According to HSE06@PBE, Cd2SeSO8 (space group Pm) has a calculated minimum direct band gap of 4.295 eV. According to PBE+D3(BJ), WMoS3Te (space group P3m1) has a calculated minimum direct band gap of 0.811 eV.